First-principles data

| formula | space group | system | theory | remark | result |
|---|---|---|---|---|---|
| ordered Cd$_{0.5}$Zn$_{0.5}$O | Cm, no. 8 | - | GGA-PBE | - | min. Cd–1NN distance 2.173 Å; largest Cd–ligand distance in the first coordination shell 2.261 Å |
| Tc$_2$ThSi$_2$ | I4/mmm, no. 139 | +0.8% (001) biaxial strain | r²SCAN | doubtful | strain energy 0.853 meV atom⁻¹ |